First-principles data

hexagonal WO₃ in P6/mmm, +1.6% [0001] uniaxial strain, lateral dimensions fixed | PET-OMAD-S (machine-learned potential) | energy relative to the unstrained cell 6.405 meV/atom | uniaxial stress, positive in tension 8.313 GPa
InVC₂ in R3m, biaxial ε∥ = +4.5%, (112̄0) plane | DFT-PBEsol | energy relative to the unstrained cell 38.47 meV/atom | mean in-plane stress, positive in tension 10.10 GPa
In₂GeSiO₇ in Cm, biaxial ε∥ = +1%, (010) plane | SevenNet-l3i5 (machine-learned potential) | energy relative to the unstrained cell 1.493 meV/atom | mean in-plane stress, positive in tension 1.869 GPa
FePtPdNi in Pmmm, biaxial ε∥ = -1.2%, (010) plane | SevenNet-0 (machine-learned potential) | energy relative to the unstrained cell 1.590 meV/atom | mean in-plane stress, positive in tension -1.603 GPa
MnFe₃Pt₂Pd₂ in Pmmm, under uniaxial strain of -1.2% in the [100] direction | MACE-MPA-0 (machine-learned potential) | energy relative to the unstrained cell 0.711 meV/atom | uniaxial stress, positive in tension -1.282 GPa
monoclinic HfO₂ in P2₁/c, under uniaxial strain of +3% in the [010] direction | PET-OMAD-S (machine-learned potential) | energy relative to the unstrained cell 8.068 meV/atom | uniaxial stress, positive in tension 8.128 GPa
Ba2ZrTiO6 in P4/mmm, +2.4% uniaxial strain along [100] | PET-OMAD-S (machine-learned potential) | energy relative to the unstrained cell 5.940 meV/atom | uniaxial stress, positive in tension 5.792 GPa
BaSrHf₂O₆ in Fm3̄m, +3% biaxial (001) strain at constant perpendicular cell length | PET-OMAD-S (machine-learned potential) | energy relative to the unstrained cell 29.71 meV/atom | mean in-plane stress, positive in tension 10.44 GPa
MoOS in F-43m, +5.4% shear strain between [001] and [110] | PET-OMat-S (machine-learned potential) | energy relative to the unstrained cell 4.684 meV/atom | shear stress 1.710 GPa
CsKSiF6 in F-43m, +1.5% uniaxial strain along [110], other dimensions held | DFT-PBEsol | energy relative to the unstrained cell -0.151 meV/atom | uniaxial stress, positive in tension 0.381 GPa
AlTaO₄ in Cmmm, biaxial ε∥ = -1%, (100) plane | DFT (LDA) | energy relative to the unstrained cell 4.730 meV/atom | mean in-plane stress, positive in tension -6.904 GPa
TiO₂ in P3₂21, biaxial ε∥ = -0.8%, (0001) plane | rev-vdW-DF2 | energy relative to the unstrained cell 5.119 meV/atom | mean in-plane stress, positive in tension 1.174 GPa